Simulation summary

Task: estimate the PBEsol result for the rhombohedral indium gallium zinc oxide (11-20) surface [R3m, #160] (film 6.6 angstroms in thickness) (remark: doubtful: it includes the strain energy of another functional's geometry).
Answer: E_surf 1.09 J/m^2

Q: What does PBEsol give for the (100) surface of Sn3Se2Te [Immm] (6.5 Å film) (remark: doubtful: it includes the strain energy of another functional's geometry)?
A: The E_surf is 0.58 J/m^2.

Q: What does PBEsol give for the monoclinic Pb₃Se₂Te (010) surface [P2₁/m, #11] (film 6.6 angstroms in thickness)?
A: The E_surf is 0.49 J/m^2.

Task: estimate the PBE result for the CaF2-type nickel disilicide (110) surface (film 11.4 angstroms in thickness) (remark: doubtful: it includes the strain energy of another functional's geometry).
Answer: E_surf 1.02 J/m^2

Q: What does PBE give for the rhombohedral silver hydrogen difluoride (10-10) surface [R-3m, #166] (film 8.9 angstroms in thickness)?
A: The E_surf is 0.24 J/m^2.

Q: What does PET-MAD-S 1.6 (machine-learned potential) give for the (110) surface of zinc-blende GaSb [F-43m] (8.8 Å film)?
A: The E_surf is 0.57 J/m^2.

Task: estimate the EAM (force field) result for the orthorhombic FeCoPt₂ (110) surface [Pmmm, #47] (film 6.6 angstroms in thickness).
Answer: E_surf 2.45 J/m^2

Q: What does SevenNet-0 (machine-learned potential) give for the tetragonal ordered GaP₀.₈Sb₀.₂ (100) surface [I-4m2, #119] (film 7.9 angstroms in thickness)?
A: The E_surf is 0.59 J/m^2.

Task: estimate the PBE result for the (100) surface of In4GaP2As3 [Imm2] (8.5 Å film).
Answer: E_surf 0.50 J/m^2

Experimentally, SrF2 (fluorite, Fm-3m) has a surface energy of 0.42 J/m² (controlled cleavage).
Q: What does SevenNet-0 (machine-learned potential) give for the (110) surface of cubic SrF2 [Fm-3m] (4.1 Å film)?
A: The E_surf is 0.52 J/m^2.

Task: estimate the PBEsol result for the (110) surface of δ′-Ti2N [I41/amd] (7.3 Å film).
Answer: E_surf 3.02 J/m^2

Q: What does PBEsol give for the rhombohedral Pt₂Cu₃ (10-11) surface [R-3m, #166] (film 6.9 angstroms in thickness)?
A: The E_surf is 2.10 J/m^2.